Formula; Case; Method; Remark; Infrared intensity (per cell, field normal to the surface) [km/mol]
alpha-cristobalite SiO2 (101) surface carrying 4.9 × 10¹⁴ single silanols/cm²; "band of the bend of OH bonded to Si (mixed with the Si-O stretch of OH bonded to Si; motion of the slab's own bonds; 3 modes per cell) at the reacting site after the step O-H* + HfI4 → O-HfI3* + HI, cell area 1.6 nm²"; DFT (PBEsol); "not checked against measurements; the product may have lower forms; less sure, as it couples to atoms that were held"; 140
pristine Si(001)(2×1); band of the antisymmetric C-H stretch of CH3 bonded to Si (2 modes per cell) at the reacting site after the step SiH3CH3(g) → SiH2CH3* + H* (at neighbouring atoms of two dimers in one row (bare Ge and bare Ge)), cell area 2.4 nm²; r²SCAN+rVV10; "not checked against measurements; the product may have lower forms"; 1.0
NH2/NH-terminated β-Si3N4(0001) (6.0 NH2 nm⁻², 6.0 NH nm⁻²); band of the antisymmetric N-H stretch of weakly hydrogen-bonded NH2 bonded to Si (2 modes per cell) at the reacting site after the step N-H* + SiPh(OMe)3 → N-SiPh(OMe)2* + MeOH, cell area 1.5 nm²; DFT (PBEsol); "not checked against measurements; the product may have lower forms"; 30
bare Ru(0001); "band of the O-C stretch of CH bonded to two C and O (mixed with the C-C stretch of CH3 bonded to C; rock of CH3 bonded to C; one mode per cell) at the reacting site after the step AlMe2(OiPr) → AlMe(OiPr)* + Me*, 1.0 nm² cell"; DFT (PBEsol); "not checked against measurements; the product may have lower forms"; 12
amorphous InGaZnO4 with 6.9 OH/nm²; band of the symmetric Zr-O stretch of OH bonded to In and Zr (one mode per cell) at the reacting site after the step O-ZrCl3* + H2O → O-ZrCl2(OH)* + HCl (earlier: ZrCl4 binds at O-H and loses Cl as HCl), cell area 1.2 nm²; rev-vdW-DF2; "not checked against measurements; one small patch, and a learned potential made the glass; other bonds also changed, which the equation doesn't show; the product may have lower forms; less sure, as it couples to atoms that were held"; 4.2
hydroxylated α-Al2O3(0001) surface with 15.3 bridging OH groups per nm²; band of the antisymmetric C-H stretch of CH3 bonded to Si (6 modes per cell) at the reacting site before the step O-SiMe3* + AlMe3 → O-AlMe2* + SiMe4 (earlier: SiMe3(NMe2) binds at O-H and loses NMe2 as HNMe2), cell area 1.4 nm²; DFT (PBEsol); not checked against measurements; 20
amorphous HfO2 with 6.7 OH per nm²; "band of the antisymmetric Hf-O stretch of OH bonded to two Hf (mixed with the Hf-O stretch of O bonded to two Hf; the lower in wavenumber of 2 such; 2 modes per cell) at the reacting site after the step O-HfCl3* + H2O → O-HfCl2(OH)* + HCl (earlier: HfCl4 binds at O-H and loses Cl as HCl), 1.2 nm² cell"; r²SCAN+rVV10; "not checked against measurements; one small patch, and a learned potential made the glass; the product may have lower forms; less sure, as it couples to atoms that were held"; 2.6